First-principles data

Crystal  Space group  Method  Remark  Enthalpy of formation [eV/atom]  experimental value
Rb2HgBr3Cl  Cm  MACE-MPA-0 (machine-learned potential)  -  -1.4  -
NbIrSi  F-43m  DFT-LDA  -  -0.7  -
Sr2ZnTe2F2  P-4m2  r2SCAN meta-GGA  -  -2.5  -
Li2Sr2PSb  P-6m2  r2SCAN meta-GGA  -  -1.1  -
NiAl  C2/m  DFT (PBEsol)  -  -0.6  NiAl (CsCl type, Pm-3m): formation enthalpy = -28.3 kcal/mol (298 K)
ZrCuGa2  P4/nmm  mBEEF  -  -0.4  -
Hf3N4  Pnma  PET-MAD-S 1.6+D3(BJ) (machine-learned potential)  -  -2.0  -
Ti2NiAu  P4mm  SCAN+rVV10  doubtful: it includes the strain energy of another functional's geometry  -0.5  -
BaSr3Sn2S8  C2  BEEF-vdW  -  -1.5  -
Pd5PtAg2  Immm  PET-MAD-S 1.6 (machine-learned potential)  -  -0.1  -
CrWPt8Pd2  Fmmm  BLYP  doubtful: it includes the strain energy of another functional's geometry  -0.1  -
K2PbI4  C2/m  r2SCAN meta-GGA  -  -1.4  -